Simulation summary

Within ωB97M-V without VV10//ωB97X-D3(BJ), gaseous SiF3(NEt2) (name: (diethylamino)trifluorosilane) is found to have a dipole moment of 3.12 D. the dissociation of adsorbed HCOOH into adsorbed COOH and H on Br-precovered Mo(110) (5.3 Br atoms per nm²) (1.12 nm² surface supercell) was studied in RPBE//rev-vdW-DF2 (remark: the layer rearranges into a higher form than its reference, and a lower one may exist; the barrier may be too high, as the path starts above the reactants' lowest state), where its reverse Ea relative to isolated adsorbed products equals 0.89 eV. Within DLPNO-CCSD(T)/CBS//B3LYP-D4 plus ωB97M-V/SMD solvation, In(OH)2(H2O)–AsH2 + H3O⁺(aq) (In–As acid hydrolysis, InAs cluster model) (3 additional explicit water molecules, 1 M etchant, hydrolysis) (remark: this method missed its lab check; the metal has fewer neighbors than in many solids, so may react far more easily than its film; the metal may hold too few waters; ωB97M-V's barriers on metals are below measured ones) is found to have a ΔG‡ at 25 °C (maximum rise in G from the reactants or any prior minimum) of 110.0 kJ/mol and a log10 k (Eyring, per bond, k in s⁻¹, 25 °C, 1 M etchant) of -6.5. Within PBE0-D3(BJ), the gas-phase reaction Al(N(CH3)2)2(EtCp) → Al(cyclo[C(CHCH3)CHCHCHCH])(N(CH3)2) + HN(CH3)2 (remark: not checked against measurements) is found to have an enthalpy of reaction at 298 K of 227.4 kJ/mol and a reaction entropy change, ΔSr, at 298 K and 1 bar of 184 J/(mol K). The reaction OH* + aniline → NHPh* + H2O on a-HfO2 (6.7 OH/nm²) (1.19 nm² surface unit cell) was studied in HSE06-D3(BJ)//r2SCAN+rVV10 (remark: not checked against measurements; one patch of a glass that a learned potential made), where its reaction energy to the adsorbed products, relative to the separated reactants equals -0.48 eV, its energy of the separated products relative to the separated reactants equals 0.10 eV and its E_des of the gaseous product equals 0.58 eV. Al(C2H5)2F/RuAl(100) (Al-terminated) was studied in rev-vdW-DF2, where its adsorption zero-point energy difference, adsorbed minus free state equals 0.01 eV, its net Bader charge of the adsorbate equals -0.43 e, its work function change upon adsorption at one adsorbate per 1.07 nm² equals 0.12 eV and its highest unscaled harmonic adsorbate frequency ω_max equals 2993 cm^-1. V,N-codoped t-HfO2 (P42/nmc) with 6.25% V on the cation sublattice and 3.12% N on the anion sublattice (zero external stress, random alloy modelled by one Hf30V2O62N2 SQS) was studied in HSE06 on r2SCAN+rVV10 geometries (remark: not checked against measurements), where its highest occupied state relative to that of the ferroelectric Pca2_1 phase (anion alignment) equals 0.01 eV and its ΔE_CBM vs polar Pca21 phase (anion alignment) equals 0.42 eV. Within RPBE//rev-vdW-DF2, the reaction HMe-amd* → Me-amd* + H* on Al/Ni-terminated NiAl(110) (HMe-amd: N,N'-dimethylacetamidine, Me-amd: N,N'-dimethylacetamidinate) (remark: the reactant is unbound in this method, so this means little) is found to have an activation energy from the adsorbed reactant of 0.16 eV. Within scalar-relativistic r2SCAN, a free pair of neutral manganese and copper atoms (positive sign corresponds to δ+ on Cu, lowest electronic state obtained) is found to have a dipole moment at a separation of 2 Å of -0.99 D and a dipole moment at a separation of 2.2 Å of -1.27 D. the gas-phase reaction WF6 + cyclo[CH2SiH2CH2SiH2] → W(CH2SiH2CH2SiH2F)F5 (second reactant: a molecular model of a carbosilane ring of two Si; surface modeled: a low-k organosilicate) was studied in PW6B95-D3(BJ)//ωB97X-D3(BJ) (remark: not checked against measurements), where its ΔH_rxn at 298 K equals -68.1 kJ/mol. a free-standing HfO2 slab (parent phase: polar orthorhombic Pca21, orientation: (001), cation layers: 6) (polar axis along c, 1×2 supercell (52 Å²) with 2 OH⁻ adsorbed on the positive surface and 2 H⁺ on the negative surface, 2 In substituting for Hf and 1 oxygen vacancy, dopants in the outermost cation layer of the negative polar surface) was studied in LDA on r2SCAN+rVV10 geometries (remark: the same calculation in r2SCAN+rVV10 missed its lab check), where its segregation energy from the film's middle (negative if favorable) equals -0.550 eV per In. Within CCSD(T)//PBE0-D3(BJ), the gas-phase reaction SbH3 + H2O → SbH2(OH) + H2 (remark: not checked against measurements) is found to have an enthalpy of reaction at 298 K of 20.4 kJ/mol. the gas-phase dissociative ionization e⁻ + Si(nPr)Cl → Si(nPr) + Cl⁺ + 2 e⁻ was studied in PBE0-D3(BJ)//ωB97X-D3(BJ) (remark: not checked against measurements), where its thermochemical threshold at 0 K equals 17.45 eV. Within PBEsol (partly with r2SCAN force constants) + T-matrix and Boltzmann transport, titanium at an interstitial site in 3C-silicon carbide in F-43m (+4 charge state, 1 × 10²⁰ defects per cm³, excluding phonon scattering by free carriers) (remark: the same calculation in r2SCAN missed its lab check on dopants that give free carriers; the defect's scattering is probably a little low; from a small supercell, whose images affect the defect strongly) is found to have a mean phonon-defect scattering rate at 2 THz (force-constant perturbation only) of 0.14 ns⁻¹, a mean phonon-defect scattering rate at 3 THz (force-constant perturbation only) of 0.84 ns⁻¹, a mean phonon-defect scattering rate at 4 THz (force-constant perturbation only) of 3.2 ns⁻¹, a mean phonon-defect scattering rate at 6 THz (force-constant perturbation only) of 26 ns⁻¹, a mean phonon-defect scattering rate at 8 THz (force-constant perturbation only) of 180 ns⁻¹ and a mean phonon-defect scattering rate at 12 THz (force-constant perturbation only) of 240 ns⁻¹. Within transition-state theory on HSE06-D3(BJ)//r2SCAN+rVV10 with a ωB97M-V cluster correction, the reaction H(g) + Cl* → HCl(g) (abstraction by a radical) at a surface Ge atom next to Ge on Cl-covered Si(001)-2×1 (surface cell area 2.36 nm²) (remark: r2SCAN+rVV10 missed its lab check on barriers) is found to have a decadic logarithm of the rate per available site in 1/s, from the gas phase over the barrier, at 1 Torr and 400 °C of 4.0, a decadic logarithm of the rate per available site in 1/s, from the gas phase over the barrier, at 1 Torr and 600 °C of 4.5, a decadic logarithm of the rate per available site in 1/s, from the gas phase over the barrier, at 1 Torr and 800 °C of 4.9 and a decadic logarithm of the rate per available site in 1/s, from the gas phase over the barrier, at 1 Torr and 1000 °C of 5.1. the gas-phase reaction Ge(OH)4 → Ge(OH)3 + OH was studied in CCSD(T)//PBE0-D3(BJ) (remark: not checked against measurements), where its BDE_298 equals 450.0 kJ/mol. Within DFT-PBEsol, CSL Σ3 asymmetric tilt grain boundary (552)/(112), common axis [1-10], in fcc copper (remark: not checked against measurements) is found to have a separation energy of 3.45 J/m2. Within r2SCAN+rVV10//rev-vdW-DF2, the reaction C2H6* → 2 CH3* on Ni-terminated δ-Ni2Si(100) (axes b < a < c) (remark: the same calculation in rev-vdW-DF2 missed its lab check) is found to have an activation energy from the adsorbed reactant of 1.92 eV and a transition-state level on the energy profile, with the gas-phase reactant as zero of 1.43 eV. Ti on C's site in C in Fd-3m (charge -1, spin 1/2, about D2d symmetry, nucleus: C with 4 C at 1.52 to 1.54 Å, 5.06 Å from the atom with the most spin, mean of 8 alike) was studied in r2SCAN on HSE06 geometries, where its atomic spin population (Voronoi partitioning) equals 0.001 electrons. Within rev-vdW-DF2, an adlayer of atomic H on Si-terminated NiSi2(111) (1.15 nm² cell) (remark: not checked against measurements) is found to have an adsorbate formation energy averaged over the layer, 0.9 nm⁻², with the chemical potential set by H2(g) of -0.28 eV, an adsorbate formation energy averaged over the layer, 2.6 nm⁻², with the chemical potential set by H2(g) of -0.27 eV, an adsorbate formation energy averaged over the layer, 5.2 nm⁻², with the chemical potential set by H2(g) of -0.26 eV, an adsorbate formation energy averaged over the layer, 7.8 nm⁻², with the chemical potential set by H2(g) of -0.25 eV, an adsorbate formation energy averaged over the layer, 10.4 nm⁻², with the chemical potential set by H2(g) of -0.16 eV and an adsorbate formation energy averaged over the layer, 13.0 nm⁻², with the chemical potential set by H2(g) of -0.10 eV. Within PBEsol ΔSCF on r2SCAN+rVV10 geometries, a Cl atom (bonded to In, and to Al of the surface) of intact adsorbed InCl3 on a-Al2O3 (7.2 OH/nm²) (areal coverage of 0.90 per square nanometer) (remark: its lab check passed, but had no case like this; one small patch, and a learned potential made the glass; the surface is metastable, as it has a lower form; a bond of the surface opens) is found to have a Cl 2p3/2 BE (vs. E_vac of the adsorbate-free surface, one-point calibration to experiment) of 203.58 eV. A Ga atom (neighbours O at 1.82, 1.83 and 1.88 Å; nearest metal Zn at 2.63 Å; 2.72 Å from the defect) with the most spin in its sphere at an O vacancy holding one H (charge 0; as H on metal; the missing O was bonded to 1 Ga and 2 Zn; nearest metals Zn at 1.5 Å, Zn at 2.1 Å, Ga at 2.7 Å, Ga at 3.0 Å and Ga at 3.4 Å) in a-GaZnO (Ga:Zn = 1:1) was studied in HSE06 on r2SCAN geometries (remark: not checked against measurements; a learned potential made the glass; this method's Ga and In couplings were 30 to 70% too small in two measured radicals; the isotropic part lacks core polarization; this form is never the stable one in HSE06), where its Ga-69 isotropic HFCC equals 1759 MHz, its principal value of A(⁶⁹Ga) with the smallest magnitude equals 1684 MHz, its principal ⁶⁹Ga hyperfine coupling constant of intermediate magnitude equals 1686 MHz and its ⁶⁹Ga hyperfine tensor eigenvalue of greatest magnitude equals 1908 MHz. [MoF3(OH)2(H2O)]− in water (distorted octahedral, triplet) was studied in B3LYP-D4/C-PCM with no outer waters, where its smallest bond length between Mo and F equals 1.975 Å, its maximum Mo–F bond length equals 2.020 Å, its shortest Mo–OH bond length equals 1.915 Å, its maximum Mo–OH bond distance equals 1.937 Å and its Mo–OH₂ distance equals 2.304 Å. Within r2SCAN ΔSCF on r2SCAN+rVV10 geometries, a surface Ga atom (bonded to 3 N, and to O of the adsorbate; 0.1 Å below the adsorbate-free surface's top heavy atom) beside reacted acetic acid (split into C2H3O2 (on Ga) and H (on N)) on GaN(10-10) (clean surface) (areal coverage of 1.01 per square nanometer) (remark: its lab check passed, but had no case like this; its calibration, in a metal, may not carry over; other products may be lower) is found to have a Ga 2p3/2 BE (vs. E_vac of the adsorbate-free surface, one-point calibration to experiment) of 1122.41 eV. gaseous TiCp2Cl (name: chlorobis(cyclopentadienyl)titanium) was studied in ωB97X-D3(BJ), where its Hirshfeld atomic charge of Ti equals 0.28 e, its Hirshfeld charge per Cp ligand equals 0.01 e, its Hirshfeld atomic charge of Cl equals -0.29 e, its Ti Hirshfeld spin population equals 0.90, its Hirshfeld spin population on each cyclopentadienyl ligand equals 0.05 and its Cl Hirshfeld spin population equals 0.00. Within r2SCAN+rVV10, a shorted capacitor of tetragonal (P4mm) BaTiO3 (001) between SrO-ended SrRuO3(001) electrodes (17 cation planes thick, ending in TiO2, cubic perovskite SrRuO3 strained to fit the film, abrupt single-domain model, with Zr in place of all the outermost cations at its top interface, polarized away from the top interface, planes counted from the interface that the polarization points away from) (remark: not checked against measurements) is found to have a layer-averaged cation Bader charge (cation layer 7) of 2.30 e, a layer-averaged cation Bader charge (cation layer 8) of 1.56 e, a layer-averaged cation Bader charge (cation layer 9) of 2.30 e, a layer-averaged cation Bader charge (cation layer 10) of 1.56 e, a layer-averaged cation Bader charge (cation layer 11) of 2.30 e and a layer-averaged cation Bader charge (cation layer 12) of 1.56 e. Within HSE06 on r2SCAN geometries, an In atom (bonded to 5 O; 3.42 Å from the defect) at interstitial H (charge -1; as H on metal; nearest metals Zn at 1.7 Å, In at 2.1 Å, Zn at 2.9 Å, Ga at 3.0 Å and In at 3.2 Å) in InGaZnO4 in the amorphous state (remark: such values missed their lab check, which had only other elements; a learned potential made the glass; usually not the lowest form at this charge; includes a lasting rearrangement of the glass) is found to have a ¹¹⁵In nuclear quadrupole coupling constant (C_Q) of 221 MHz. Within r2SCAN+rVV10//rev-vdW-DF2, the Ti(NH2)F adsorbate on the N/Ti-terminated TiN(100) facet (remark: the same calculation in rev-vdW-DF2 missed its lab check) is found to have a ΔEf [Ti(s), HF(g), NH3(g), H2(g) reference] of -3.14 eV. Within rev-vdW-DF2//r2SCAN+rVV10, the etch step *WO2F + *F → WO2F2(g) (the W is an adatom, and takes F from the terrace) on W(110) with 8.0×10¹⁴ F/cm² on its terrace (surface unit cell of 1.13 nm²) (remark: not checked against measurements; the saddle may be that of another motion) is found to have an ETS − EIS of 0.23 eV, an Ea,rev (from the adsorbed products) of 0.09 eV and a largest cumulative energy rise from any state to a later one on the reaction and desorption pathway of 3.27 eV. NH2 on unpassivated GaAs(110) (adsorbed as the whole molecule, 0.74 per square nanometre) was studied in HSE06-D3//r2SCAN+rVV10 (remark: the same calculation in r2SCAN+rVV10 missed its lab check), where its Ead (negative values indicate attraction to the surface) equals -1.82 eV. the gas-phase dissociative ionization e⁻ + Nb(SiH3)F4 → NbF4⁺ + SiH3 + 2 e⁻ was studied in ωB97M-V//ωB97X-D3(BJ) (remark: not checked against measurements), where its thermochemical threshold at 0 K equals 10.01 eV. cubic aluminum arsenide in F-43m (under uniaxial tension along [110], all other stress components relaxed) was studied in DFT-r2SCAN, where its true stress at 28.1% tensile strain equals 15.7 GPa, its true stress at 28.7% tensile strain equals 15.7 GPa, its true stress at 29.4% tensile strain equals 15.6 GPa, its true stress at 30% tensile strain equals 15.5 GPa and its true stress at 31.2% tensile strain equals 15.2 GPa.